At the DFT (PBEsol) level, the (001) surface plane of karrooite (MgO5Ti2) (10.0 Å film) shows an ionisation energy of 6.13 eV.

At the DFT (PBE) level, the zinc-blende CTi(110) surface (14.9 Å film) shows an electron affinity (EA) of 3.36 eV.